Simulation summary

crystal; space group; system; theory; remark; result
Ru3Pt; Pm-3m; -; rSCAN; -; "average DOS within approximately ±0.2 eV of the Fermi level 0.981 states/eV per atom; Fermi-surface average of v_F 6.236 10⁵ m/s"
rock-salt TiN; Fm-3m; -; LAK; -; "average DOS within approximately ±0.2 eV of the Fermi level 0.392 states/eV per atom; Fermi-surface average of v_F 7.586 10⁵ m/s"
orthorhombic Se; Pmma; +3% biaxial strain in the (001) plane; PBE+D3(BJ); doubtful: it relaxed to a cell whose proportions differ from the given one's by over 8%; "average DOS within approximately ±0.2 eV of the Fermi level 0.493 states/eV per atom; Fermi-surface average of v_F 11.33 10⁵ m/s; strain energy per atom 12.44 meV atom⁻¹; mean in-plane stress σ_∥ (positive = tensile) 2.820 GPa"
hexagonal Nb2W3C2N3; P-6m2; -1% biaxial strain in the (0001) plane; DFT-PBE; -; "average DOS within approximately ±0.2 eV of the Fermi level 0.281 states/eV per atom; strain energy per atom 5.028 meV atom⁻¹; mean in-plane stress σ_∥ (positive = tensile) -7.487 GPa"
tetragonal MnFePd6; P4/mmm; -; RPBE; -; "average DOS within approximately ±0.2 eV of the Fermi level 0.687 states/eV per atom; spin polarization around the Fermi energy -21.34 %; highest spin moment of any atom 4.023 μB"
WTe2; -; isolated sheet; DFT-PBE; -; average DOS within approximately ±0.2 eV of the Fermi level 0.162 states/eV per atom
tetragonal InSb; P4/mmm; started as Cmmm; DFT-r2SCAN; -; "average DOS within approximately ±0.2 eV of the Fermi level 0.502 states/eV per atom; Fermi-surface average of v_F 10.09 10⁵ m/s; relative energy E_rel (reference: P4/mmm structure) 0.00 meV atom⁻¹"
hexagonal WC; P-6m2; +3% biaxial strain in the (0001) plane, other dimensions held; DFT-PBE; -; "average DOS within approximately ±0.2 eV of the Fermi level 0.167 states/eV per atom; Fermi-surface average of v_F 4.783 10⁵ m/s; strain energy per atom 50.49 meV atom⁻¹; mean in-plane stress σ_∥ (positive = tensile) 23.84 GPa"
Heusler MnNi2Ge; -; -1.5% uniaxial strain along [001]; DFT-PBE; -; "average DOS within approximately ±0.2 eV of the Fermi level 0.669 states/eV per atom; Fermi-surface average of v_F 3.979 10⁵ m/s; spin polarization around the Fermi energy -25.72 %; highest spin moment of any atom 3.266 μB"
hexagonal WTiC2; P-6m2; -; DFT-PBE; -; "average DOS within approximately ±0.2 eV of the Fermi level 0.375 states/eV per atom; Fermi-surface average of v_F 6.021 10⁵ m/s"
rhombohedral Zr2FeCo3; R-3m; -; DFT-PBE; -; "average DOS within approximately ±0.2 eV of the Fermi level 1.075 states/eV per atom; spin polarization around the Fermi energy -28.05 %; highest spin moment of any atom 1.946 μB"
Pb2GeSi; C2/m; -; DFT-PBE; -; average DOS within approximately ±0.2 eV of the Fermi level 0.386 states/eV per atom
TaS2; -; sheet, -1% biaxial strain in its plane; DFT-PBE; -; "average DOS within approximately ±0.2 eV of the Fermi level 0.743 states/eV per atom; strain energy per atom 3.470 meV atom⁻¹; mean in-plane 2D stress (positive = tensile) -1.654 N/m"
rock-salt LaSe; Fm-3m; -; DFT (LDA); -; "average DOS within approximately ±0.2 eV of the Fermi level 0.501 states/eV per atom; Fermi-surface average of v_F 8.415 10⁵ m/s; Hill-averaged shear modulus G_H 32.28 GPa; Hill Young's modulus E_H 85.80 GPa; elastic stiffness c11 208.2 GPa; elastic stiffness c12 21.34 GPa"
rhombohedral Co3PtSi4; R3; -; LAK; -; average DOS within approximately ±0.2 eV of the Fermi level 0.431 states/eV per atom
IrAgGa6; P-6m2; at 2 GPa; SCAN; -; average DOS within approximately ±0.2 eV of the Fermi level 0.353 states/eV per atom
orthorhombic ordered Sn0.5Ge0.5OS; Cmmm; at 4 GPa; DFT-PBE; doubtful; average DOS within approximately ±0.2 eV of the Fermi level 0.111 states/eV per atom
hexagonal HfB2; P6/mmm; on the lattice of NbB2; DFT-PBE; -; average DOS within approximately ±0.2 eV of the Fermi level 0.098 states/eV per atom
MoSiC2; P3m1; -; SCAN; -; "average DOS within approximately ±0.2 eV of the Fermi level 0.283 states/eV per atom; Fermi-surface average of v_F 3.655 10⁵ m/s"
monoclinic Ni2Cu3Al3; C2/m; on the lattice of Ag2Cu3Al3; DFT-PBEsol; -; average DOS within approximately ±0.2 eV of the Fermi level 0.449 states/eV per atom
hexagonal Ta2NbC3; P-6; on the lattice of Ta2NbN3; revPBE; -; average DOS within approximately ±0.2 eV of the Fermi level 0.714 states/eV per atom
hexagonal La2Y2Si3; P-6m2; at 1.5 GPa; DFT-r2SCAN; -; average DOS within approximately ±0.2 eV of the Fermi level 0.966 states/eV per atom
orthorhombic PtNiSi2; Pmn21; +1.5% uniaxial strain along [010]; DFT-PBE; -; "average DOS within approximately ±0.2 eV of the Fermi level 0.300 states/eV per atom; strain energy per atom 1.459 meV atom⁻¹; longitudinal stress in uniaxial tension (+) or compression (−) 2.260 GPa"
trigonal TiS2; P-3m1; +0.75% uniaxial strain along [11-20]; WC; doubtful; average DOS within approximately ±0.2 eV of the Fermi level 0.189 states/eV per atom
monoclinic Ti2NiAl5; P2; -; DFT (LDA); -; average DOS within approximately ±0.2 eV of the Fermi level 0.612 states/eV per atom
TiRuP; P-62m; -; DFT-PBE; -; average DOS within approximately ±0.2 eV of the Fermi level 0.749 states/eV per atom
CrSe2; P-3m1; +0.75% biaxial strain in the (0001) plane; DFT (LDA); -; "average DOS within approximately ±0.2 eV of the Fermi level 0.636 states/eV per atom; Fermi-surface average of v_F 3.306 10⁵ m/s; spin polarization around the Fermi energy 75.82 %; highest spin moment of any atom 2.301 μB; strain energy per atom 0.843 meV atom⁻¹; mean in-plane stress σ_∥ (positive = tensile) 1.026 GPa"
orthorhombic Nd2Zn3Tl3; Pmmm; +1.6% biaxial strain in the (010) plane, other dimensions held; DFT-PBE; -; "average DOS within approximately ±0.2 eV of the Fermi level 1.317 states/eV per atom; spin polarization around the Fermi energy 39.18 %; highest spin moment of any atom 3.201 μB; strain energy per atom 3.171 meV atom⁻¹; mean in-plane stress σ_∥ (positive = tensile) 1.341 GPa"
hexagonal ordered Hf0.5Zr0.5N; P-6m2; -0.75% uniaxial strain along [1-100]; DFT-PBEsol; -; "average DOS within approximately ±0.2 eV of the Fermi level 0.260 states/eV per atom; strain energy per atom 0.990 meV atom⁻¹; longitudinal stress in uniaxial tension (+) or compression (−) -3.503 GPa"
cubic MoNiSi; F-43m; -; DFT-PBEsol; -; "average DOS within approximately ±0.2 eV of the Fermi level 1.078 states/eV per atom; Fermi-surface average of v_F 2.106 10⁵ m/s; spin polarization around the Fermi energy 19.09 %; highest spin moment of any atom 0.727 μB"
tetragonal PdPb2; I4/mcm; +0.5% biaxial strain in the (001) plane; DFT-PBEsol; -; "average DOS within approximately ±0.2 eV of the Fermi level 0.484 states/eV per atom; strain energy per atom 0.426 meV atom⁻¹; mean in-plane stress σ_∥ (positive = tensile) 0.632 GPa"
Ge3Sn; P-4m2; +1% biaxial strain in the (100) plane; DFT (LDA); -; "average DOS within approximately ±0.2 eV of the Fermi level 0.061 states/eV per atom; strain energy per atom 1.840 meV atom⁻¹; mean in-plane stress σ_∥ (positive = tensile) 1.242 GPa"